Simulation summary

* Ti(0001) in contact with Sr-terminated SrHfO3(010) (orthorhombic perovskite type): r2SCAN+rVV10 spacing 2.48 Å